First-principles data

PBEsol on rescaled r2SCAN geometries run on Ru (P6_3/mmc), (0001) cleavage through a layer of substitutional Cr on Ru sites, Γ_Cr = 3.95 nm⁻² (1 per 4 primitive 2D cells), cell charge q = 0, cleaved between atomic planes spaced by 2.13 Å (remark: the same calculation in r2SCAN missed its lab check; may be of another magnetic state) finished: relaxed ΔW_sep per Cr atom (bulk-to-surface E_seg, negative if embrittling) = 0.20 eV, relative change in relaxed work of separation with respect to the pure crystal = 2.1 %